Calculated properties

With HSE06 on r2SCAN+rVV10 geometries, we obtain for antipolar orthorhombic (Pbca) HfO2 with Ce on 12.5% of the cation sites, with the dopants filling adjacent cation planes in turn, normal to the polar phase's c axis (stress-free, Hf28Ce4O64 cell) (remark: not checked against measurements) a calculated energy gap (counting any defect levels) of 3.99 eV.
Calculations on perovskite SrHfO3 ((001) film at -1% biaxial strain, space group P21/m) with LDA (remark: not checked against measurements) yield a calculated energy gap of 4.15 eV.
With PBEsol, we obtain for h-BN-like AlN with 4.17% B substitution on the cation sublattice, layers constrained to be planar (clamped to the wurtzite phase's (0001) plane at -1% biaxial strain, one quasi-random Al46B2N48 cell) (remark: the same calculation in HSE06 missed its lab check) a calculated energy gap (counting any defect levels) of 3.52 eV.
With HSE06 on r2SCAN+rVV10 geometries, we obtain for vacancy-compensated Y-doped rocksalt Zn0.67Mg0.33O (Y on 8.33% and vacancies on 4.17% of all cation sites) (stress-free, one quasi-random Zn26Mg16Y4O48 cell) (remark: this method missed its lab check) a calculated energy gap (counting any defect levels) of 3.72 eV.
Calculations on the tetragonal polymorph of HfO2 (P42/nmc) with cerium replacing 6.25% of the host cations (clamped to the polar phase's (111) plane at +1% biaxial strain, in its own lowest orientation, one quasi-random Hf30Ce2O64 cell) with PBEsol (remark: not checked against measurements; the tetragonal cell is distorted, and is tetragonal only on average) yield a calculated energy gap (counting any defect levels) of 2.14 eV.
Calculations on Hf0.5Zr0.5O2 (polar orthorhombic Pca2₁) doped with Sc on 6.25% of the cation sublattice and charge-balanced by vacancies on 1.56% of O sites (stress-free, one quasi-random Hf15Zr15Sc2O63 cell, uniform polarization reversal with the polar and spacer layers swapping roles) with HSE06 on r2SCAN+rVV10 geometries (remark: another path to the same state is lower) yield a calculated energy gap (at the transition state) of 5.29 eV.
Calculations on rock salt AlN with Ca on 4.17% of the cation sites and Si on 4.17% of the cation sites (stress-free, one quasi-random Al44Ca2Si2N48 cell) with PBEsol (remark: the same calculation in HSE06 missed its lab check) yield a calculated energy gap (counting any defect levels) of 3.64 eV.
With HSE06 on r2SCAN+rVV10 geometries, we obtain for perovskite SrTiO3 with 1 Sr replaced by Ba in a supercell of 4 formula units ((110) film at +2% biaxial strain, space group Pm) (remark: not checked against measurements; for one orientation of the dopants) a calculated energy gap of 3.64 eV.